Computed values

| Formula | System | Method | Remark | Segregation energy from a substitutional site in bulk Cu (negative if bound) (most stable site) [eV] |
|---|---|---|---|---|
| Ga-doped Σ3 (112)[11̄0] symmetric tilt grain boundary of fcc Cu | one solute atom per 0.63 nm² | RPBE | the same calculation in r2SCAN missed its lab check | -0.04 |